Simulation summary

With SCAN, we obtain for Ni2ScP2 [I4/mmm] a density of states N(E) averaged over approximately E_F ± 0.2 eV of 0.279 states/eV per atom.

Calculations on CuAgInPd [P4mm] with HSE06 hybrid DFT yield a density of states N(E) averaged over approximately E_F ± 0.2 eV of 0.279 states/eV per atom and a mean Fermi speed of 10.15 10⁵ m/s.

With DFT-LDA, we obtain for SnAgCu [P4/nmm] (constrained to the CuInSn lattice) a density of states N(E) averaged over approximately E_F ± 0.2 eV of 0.417 states/eV per atom.

Calculations on cubic perovskite MoBaO3 [Pm-3m] (ε = +1% along [001], all other strain components zero) with HSE06 hybrid DFT yield a density of states N(E) averaged over approximately E_F ± 0.2 eV of 0.324 states/eV per atom, a ΔE vs. the undeformed cell of 0.945 meV/atom and a uniaxial stress σ (positive in tension) of 2.377 GPa.

Calculations on Ga2PdRu [P4/mmm] with LDA (VWN) yield a density of states N(E) averaged over approximately E_F ± 0.2 eV of 0.362 states/eV per atom.

Calculations on GaNiP [F-43m] with r2SCAN meta-GGA yield a density of states N(E) averaged over approximately E_F ± 0.2 eV of 0.277 states/eV per atom, a mean Fermi speed of 6.231 10⁵ m/s, a VRH shear modulus G of 31.15 GPa, an E_Hill of 86.77 GPa, an elastic constant C11 of 161.9 GPa and an elastic constant C12 of 121.3 GPa.

With DFT-LDA, we obtain for PtPbBiO6 [P312] (+2.4% biaxial strain in the (0001) plane) a density of states N(E) averaged over approximately E_F ± 0.2 eV of 0.368 states/eV per atom.

Calculations on CuIr2Ti [P4/mmm] with HSE12 yield a density of states N(E) averaged over approximately E_F ± 0.2 eV of 0.567 states/eV per atom and a mean Fermi speed of 4.172 10⁵ m/s.

With vdW-DF-cx, we obtain for Pt3Na2Se4 [Fmmm] a density of states N(E) averaged over approximately E_F ± 0.2 eV of 0.188 states/eV per atom.

Calculations on Mn3Rh [Pm-3m] (+2.25% biaxial strain in the (001) plane) with LDA (VWN) yield a density of states N(E) averaged over approximately E_F ± 0.2 eV of 1.588 states/eV per atom, a mean Fermi speed of 2.936 10⁵ m/s and a largest on-site spin moment of 0.000 Bohr magnetons. Experimentally, unstrained Mn3Rh (cubic, Pm-3m) has an ordered moment of 3.5 μB (for Mn, 4.2 K).

With DFT (PBEsol), we obtain for CuWTi [I4mm] (constrained to the TiWAl lattice) a density of states N(E) averaged over approximately E_F ± 0.2 eV of 1.071 states/eV per atom, a mean Fermi speed of 2.657 10⁵ m/s, a directionally averaged bare plasma frequency of 4.051 eV, a basal-plane Drude plasma energy ħω_p of 4.199 eV, a c-axis Drude plasma frequency of 3.737 eV and a direction-averaged ρλ of 10.01 10⁻¹⁶ Ω m².

With HSE06 hybrid DFT, we obtain for SnWS3Se [P3m1] a density of states N(E) averaged over approximately E_F ± 0.2 eV of 0.211 states/eV per atom.

Calculations on rock salt GaTe ([111] axis strained uniaxially by -3%) with HSE06 hybrid DFT yield a density of states N(E) averaged over approximately E_F ± 0.2 eV of 0.391 states/eV per atom, a mean Fermi speed of 11.32 10⁵ m/s, a ΔE vs. the undeformed cell of -1.295 meV/atom and a uniaxial stress σ (positive in tension) of 0.073 GPa.

With rVV10, we obtain for TiHf2Te6 [C2/m] a density of states N(E) averaged over approximately E_F ± 0.2 eV of 0.364 states/eV per atom.

With r2SCAN meta-GGA, we obtain for LaNiSb [P63/mmc] a density of states N(E) averaged over approximately E_F ± 0.2 eV of 0.425 states/eV per atom, a directionally averaged bare plasma frequency of 2.211 eV, a basal-plane Drude plasma energy ħω_p of 2.538 eV, a c-axis Drude plasma frequency of 1.333 eV, a direction-averaged ρλ of 40.67 10⁻¹⁶ Ω m² and a ρλ perpendicular to the c-axis of 32.41 10⁻¹⁶ Ω m².

With vdW-DF-cx, we obtain for Al6RhSr [P4/mmm] a density of states N(E) averaged over approximately E_F ± 0.2 eV of 0.349 states/eV per atom.

Calculations on TaSr2O4 [I4/mmm] (at p = 2 GPa) with DFT (PBEsol) yield a density of states N(E) averaged over approximately E_F ± 0.2 eV of 0.337 states/eV per atom.

Calculations on CuCo2Hf [P4/mmm] with BEEF-vdW yield a density of states N(E) averaged over approximately E_F ± 0.2 eV of 0.845 states/eV per atom, a mean Fermi speed of 1.987 10⁵ m/s, a DOS spin polarization near E_F of -79.91 % and a largest on-site spin moment of 0.491 Bohr magnetons.

With DFT (PBEsol), we obtain for Ge3SnTe4 [I-42m] a density of states N(E) averaged over approximately E_F ± 0.2 eV of 0.454 states/eV per atom.

With HSE06 hybrid DFT, we obtain for Ag2V [Cmcm] (remark: not the ground state; doubtful: the cell isn't fully relaxed) a density of states N(E) averaged over approximately E_F ± 0.2 eV of 0.312 states/eV per atom, a DOS spin polarization near E_F of -28.73 % and a largest on-site spin moment of 2.745 Bohr magnetons.

Calculations on CuSrSi [P4/nmm] with TPSS yield a density of states N(E) averaged over approximately E_F ± 0.2 eV of 0.481 states/eV per atom.

With r2SCAN+SOC, we obtain for Al3Ga4Ba [P4/mmm] a density of states N(E) averaged over approximately E_F ± 0.2 eV of 0.260 states/eV per atom.

Calculations on Al7AgCa2 [P-4m2] with OFR2 yield a density of states N(E) averaged over approximately E_F ± 0.2 eV of 0.188 states/eV per atom.

With rSCAN, we obtain for Al3PdSc3Si2 [P-62m] a density of states N(E) averaged over approximately E_F ± 0.2 eV of 0.385 states/eV per atom.